## wurtzite AlN with Ca on 16.7% of the cation sites and Si on 16.7% of the cation sites, stress-free, one quasi-random Al32Ca8Si8N48 cell, single domain
hybrid DFT (HSE06) results
remark: not checked against measurements
second-order elastic constant C11: 314 GPa
second-order elastic constant C12: 128 GPa
second-order elastic constant C13: 99 GPa
second-order elastic constant C33: 285 GPa
second-order elastic constant C44: 94 GPa

## ZrO₂ in the polar orthorhombic Pca2_1 structure with Gd replacing 6.25% and Ce replacing 3.12% of the cations, charge-balanced by vacancies on 1.56% of the O sites, zero external stress, one Zr₂₉Gd₂CeO₆₃ SQS supercell, one domain, index 1 for the long axis and 3 for the polar axis, pointing along P relative to fluorite
DFT-LDA results
remark: not checked against measurements
second-order elastic constant C11: 370 GPa
second-order elastic constant C22: 381 GPa
second-order elastic constant C33: 373 GPa
second-order elastic constant C23: 135 GPa
second-order elastic constant C13: 134 GPa
second-order elastic constant C12: 161 GPa

## polar orthorhombic (Pca21) HfO2 with Ca on 3.12% of the cation sites and compensating vacancies on 1.56% of the O sites, (001) film at 0% biaxial strain, one quasi-random Hf31CaO63 cell, single domain, axis 1 the long one and 3 along the polarization as counted from fluorite
DFT (PBEsol) results
remark: not checked against measurements
second-order elastic constant C11: 376 GPa
second-order elastic constant C22: 382 GPa
second-order elastic constant C33: 380 GPa
second-order elastic constant C23: 128 GPa
second-order elastic constant C13: 118 GPa
second-order elastic constant C12: 149 GPa

## wurtzite-structure AlN with 18.8% cation-site occupancy by zirconium and 6.25% charge-compensating metal-site vacancies, zero pressure, one Al₃₆Zr₉N₄₈ SQS, single-domain state
DFT (r2SCAN) results
remark: not checked against measurements
second-order elastic constant C11: 302 GPa
second-order elastic constant C12: 127 GPa
second-order elastic constant C13: 112 GPa
second-order elastic constant C33: 257 GPa
second-order elastic constant C44: 94 GPa

## O-deficient orthorhombic Pca2_1 Hf₀.₇₅Zr₀.₂₅O₂ with uncompensated vacancies on 4.69% of the O sites, zero external stress, one Hf₂₄Zr₈O₆₁ SQS supercell, one domain, index 1 for the long axis and 3 for the polar axis, pointing along P relative to fluorite
DFT (PBEsol) results
remark: not checked against measurements
second-order elastic constant C11: 370 GPa
second-order elastic constant C22: 372 GPa
second-order elastic constant C33: 347 GPa
second-order elastic constant C23: 124 GPa
second-order elastic constant C13: 116 GPa
second-order elastic constant C12: 151 GPa

## Hf₀.₅Zr₀.₅O₂:Er (Pca2₁, 6.25% cation-site substitution, 1.56% of O sites vacant for charge balance), biaxially strained (-2%) (111) film, one Hf₁₅Zr₁₅Er₂O₆₃ special quasi-random supercell, monodomain state, direction 1 the long axis and direction 3 the polar axis, with P measured from fluorite
DFT (PBEsol) results
remark: not checked against measurements
second-order elastic constant C11: 398 GPa
second-order elastic constant C22: 387 GPa
second-order elastic constant C33: 378 GPa
second-order elastic constant C23: 137 GPa
second-order elastic constant C13: 140 GPa
second-order elastic constant C12: 174 GPa

## wurtzite AlN with Sb on 25% of the cation sites, stress-free, one quasi-random Al36Sb12N48 cell, single domain
DFT-LDA results
remark: not checked against measurements
second-order elastic constant C11: 254 GPa
second-order elastic constant C12: 115 GPa
second-order elastic constant C13: 107 GPa
second-order elastic constant C33: 293 GPa
second-order elastic constant C44: 82 GPa

## Hf₀.₅Zr₀.₅O₂:Mn (Pca2₁, 3.12% cation-site substitution, 1.56% of O sites vacant for charge balance), zero external stress, one Zr₁₆Hf₁₅MnO₆₃ SQS supercell, one domain, index 1 for the long axis and 3 for the polar axis, pointing along P relative to fluorite
DFT (r2SCAN) results
remark: not checked against measurements
second-order elastic constant C11: 356 GPa
second-order elastic constant C22: 386 GPa
second-order elastic constant C33: 387 GPa
second-order elastic constant C23: 127 GPa
second-order elastic constant C13: 107 GPa
second-order elastic constant C12: 137 GPa